DFT results

| Formula | Symmetry | Method | Remark | Onset of direct absorption at 1 per μm [eV] | Calculated onset above band gap [eV] | Onset of direct absorption at 10 per μm [eV] | Direct absorption at 589 nm [per μm] | Efficiency of an ideal solar cell 0.5 μm thick by direct absorption [%] |
|---|---|---|---|---|---|---|---|---|
| calcite calcium carbonate | - | r²SCAN shifted to the HSE06 gap | - | 7.60 | 0.47 | 7.66 | 0.00 | 0.0 |
| CaNdInBr6 | No. 163 | r²SCAN+rVV10 shifted to the HSE06 gap | 4f levels left out | 3.87 | 0.26 | 4.04 | 0.00 | 0.1 |
| C12H20O5 | No. 5 | r²SCAN+rVV10 shifted to the HSE06 gap | - | 5.86 | 0.04 | 6.12 | 0.00 | 0.0 |
| Rb5Zr4F21 | P21 | r²SCAN shifted to the HSE06 gap | - | 8.65 | 0.42 | 9.11 | 0.00 | 0.0 |
| C10H14MnO9 | No. 2 | r²SCAN+rVV10 shifted to the HSE06 gap | - | 5.37 | 0.76 | 5.86 | 0.00 | 0.0 |
| Ca9O2F14 | No. 147 | r²SCAN shifted to the HSE06 gap | - | 6.35 | 0.16 | 7.59 | 0.00 | 0.0 |
| K2PtTe3O12 | R-3m | r²SCAN shifted to the HSE06 gap | - | 3.41 | 0.59 | 4.17 | 0.00 | 2.0 |
| SrCaNi(PO4)2 | No. 2 | r²SCAN+U shifted to the HSE06 gap | - | 5.21 | 0.24 | 6.07 | 0.00 | 0.0 |
| olivine-type NaGdGeO4 | - | r²SCAN shifted to the HSE06 gap | - | 5.69 | 0.27 | 6.59 | 0.00 | 0.0 |
| dihydroxyaluminum sodium carbonate | No. 74 | r²SCAN shifted to the HSE06 gap | - | 7.84 | 0.78 | 8.03 | 0.00 | 0.0 |
| K3(SeO4)F | No. 140 | r²SCAN shifted to the HSE06 gap | - | 6.66 | 0.45 | 7.52 | 0.00 | 0.0 |
| MgAl2Te2Se2 | No. 1 | r²SCAN+rVV10 shifted to the HSE06 gap | - | 3.43 | 0.36 | 3.75 | 0.00 | 1.6 |
| Ag2NiF4 | No. 55 | r²SCAN+U shifted to the HSE06 gap | - | 3.67 | 0.98 | 4.69 | 0.00 | 0.8 |
| BaSrGeO4 | No. 19 | r²SCAN shifted to the HSE06 gap | - | 6.03 | 0.20 | 6.77 | 0.00 | 0.0 |
| CsRb2K3F6 | C2/m | r²SCAN shifted to the HSE06 gap | - | 7.91 | 0.23 | 8.76 | 0.00 | 0.0 |
| Sr2Cr2F10·H2O | No. 64 | r²SCAN+U shifted to the HSE06 gap | - | 6.07 | 0.84 | 7.81 | 0.00 | 0.0 |